r²SCAN predicts that a neutral missing yttrium atom (v_Y) in rhombohedral LaYSeS in R3m (28-atom cell) has an average outward displacement of the defect's nearest neighbors of 0.052 angstrom and a displacement d_max of the most displaced host atom of 0.106 angstrom.
r²SCAN gives a neutral missing silicon atom (v_Si) (site 2 of 5) in hexagonal GeSi5 in P-6m2 (48-atom cell) an average outward displacement of the defect's nearest neighbors of 0.011 angstrom and a displacement d_max of the most displaced host atom of 0.260 angstrom.
r²SCAN+D3(BJ) gives a neutral hafnium antisite on the tantalum site (Hf_Ta) in trigonal Hf2TaS5Te in P3m1 (36-atom cell) an average outward displacement of the defect's nearest neighbors of 0.046 angstrom and a displacement d_max of the most displaced host atom of 0.048 angstrom.
r²SCAN predicts that a neutral missing lanthanum atom (v_La) (16-fold site) in tetragonal intermetallic La2Pd5Zn2 in P4/mmm (36-atom cell) has an average outward displacement of the defect's nearest neighbors of -0.017 angstrom and a displacement d_max of the most displaced host atom of 0.082 angstrom.
r²SCAN gives a neutral missing palladium atom (v_Pd) (next to 4 In and 8 Pd) in tetragonal intermetallic Pd5AuIn2 in I4/mmm (32-atom cell) an average outward displacement of the defect's nearest neighbors of -0.028 angstrom and a displacement d_max of the most displaced host atom of 0.046 angstrom.
r²SCAN gives a neutral missing lanthanum atom (v_La) in cubic lanthanum palladium sulfide (LaPd3S4) in Pm-3n (32-atom cell) an average outward displacement of the defect's nearest neighbors of -0.002 angstrom and a displacement d_max of the most displaced host atom of 0.045 angstrom.
r²SCAN gives a neutral missing antimony atom (v_Sb) in tetragonal gold tin antimonide (AuSn3Sb2) in I4/mmm (30-atom cell) an average outward displacement of the defect's nearest neighbors of 0.035 angstrom and a displacement d_max of the most displaced host atom of 0.206 angstrom.
GGA-PBEsol predicts that a neutral Zr vacancy in Hf3ZrMn2 in P4/mmm (24-atom cell) has an average outward displacement of the defect's nearest neighbors of -0.019 angstrom and a displacement d_max of the most displaced host atom of 0.090 angstrom.
r²SCAN predicts that a neutral missing platinum atom (Va_Pt) (next to 4 Pt and 8 V) in orthorhombic intermetallic V3Pt4Ni in Pmmm (32-atom cell) has an average outward displacement of the defect's nearest neighbors of -0.071 angstrom and a displacement d_max of the most displaced host atom of 0.100 angstrom.
r²SCAN predicts that a neutral phosphorus antisite on the gold site (P_Au) (4-fold site) in rhombohedral Au4GeP10 in R3m (30-atom cell) has an average outward displacement of the defect's nearest neighbors of 0.088 angstrom and a displacement d_max of the most displaced host atom of 0.109 angstrom.
r²SCAN predicts that a neutral I vacancy in LaBi2O4I in P4/mmm (32-atom cell) has an average outward displacement of the defect's nearest neighbors of 0.006 angstrom and a displacement d_max of the most displaced host atom of 0.013 angstrom.
HSE gives a neutral tellurium antisite on the lead site (Te_Pb) (site 1 of 4) in monoclinic Pb4CdSe2Te3 in Cm (30-atom cell) an average outward displacement of the defect's nearest neighbors of 0.012 angstrom and a displacement d_max of the most displaced host atom of 0.481 angstrom.
r²SCAN predicts that a neutral missing niobium atom (v_Nb) in tetragonal intermetallic TaNb2W5 in I4/mmm (32-atom cell) has an average outward displacement of the defect's nearest neighbors of -0.037 angstrom and a displacement d_max of the most displaced host atom of 0.043 angstrom.
r²SCAN gives a neutral Zn vacancy (site 1 of 3) in Ba2AgZn4Ge3 in P-4m2 (40-atom cell) an average outward displacement of the defect's nearest neighbors of 0.022 angstrom and a displacement d_max of the most displaced host atom of 0.092 angstrom.
r²SCAN gives a neutral missing aluminum atom (v_Al) (next to 6 Al, 1 Pt and 7 Rh) in orthorhombic intermetallic Rh5PtAl6 in Cmmm (36-atom cell) an average outward displacement of the defect's nearest neighbors of -0.012 angstrom and a displacement d_max of the most displaced host atom of 0.081 angstrom.
r²SCAN gives a neutral gold antisite on the ruthenium site (Au_Ru) (site 2 of 3) in orthorhombic intermetallic Ru5AuGa6 in Immm (24-atom cell) (remark: doubtful: the result may have an error that comes from the set-up or the analysis) an average outward displacement of the defect's nearest neighbors of 0.037 angstrom.